| Crystal | Case | Theory | Remark | Quadrupole coupling C_Q of ¹⁷O [MHz] |
|---|---|---|---|---|
| amorphous Ga-Zn oxide (Ga:Zn = 1:1) | O atom (bonded to 1 Ga and 2 Zn at 1.80 to 1.95 Å) (the highest in coupling of 3 such), defect-free, quenched sample 6 | r²SCAN with semicore states | such values missed their lab check; a learned potential made the glass | 4.83 |
| amorphous GaZnO_x (Ga/Zn = 1/5) | O atom (bonded to 1 Ga and 3 Zn; 2.89 Å from the defect) at an O vacancy holding one H (charge +1; as H on metal; the missing O was bonded to 5 Zn; nearest metals Zn at 2.1 Å, Zn at 2.1 Å, Zn at 2.4 Å, Zn at 2.4 Å and Zn at 2.8 Å) | LAK on r²SCAN geometries | such values missed their lab check; a learned potential made the glass | -3.79 |